DFT results

Within MACE-MPA-0 (machine-learned potential), a neutral As-on-In antisite (site 1 of 2) in In2Ga3AlAs6 (space group Pm) (24-atom cell, from the pure elements) is found to have a formation energy E_f of 1.31 eV.
An In_Ti center (site 1 of 2) in ordered Zr₀.₂₅Ti₀.₇₅O₂ (space group C222, No. 21) (1/9 substitution) was studied in DFT (LDA), where its computed widest DOS gap near the Fermi level E_F equals 2.050 eV and its computed E_gap (HOMO-LUMO) equals 0.155 eV.